Within r2SCAN, tetragonal GePt3Sn4Sr2 in P-4m2 is found to have a 400–700 nm absorption cross section per volume of a sphere in water in the small-particle limit of 22 μm²/μm³ and a 700–1350 nm absorption cross section per volume of a sphere in water in the small-particle limit of 4.9 μm²/μm³.